Computed values

Compound  Case  Method  Cu-O internuclear distance for the bond broken in going from reactants to products [Å]  Cu-O MBO (bond broken on reaction)  Al-Cl internuclear distance for the bond broken in going from reactants to products [Å]  Al-Cl MBO (bond broken on reaction)  Cu–Cl distance (bond formed in the reaction) [Å]  Mayer bond order for the copper–chlorine bond established in the course of the reaction
product complex of the gas-phase ligand exchange Cu(P(CH3)3)(acac) + AlCl3 → Cu(P(CH3)3)Cl + Al(acac)Cl2  singlet; acac: acetylacetonate  ωB97X-D3(BJ)  2.83  0.00  4.04  0.04  2.15  0.82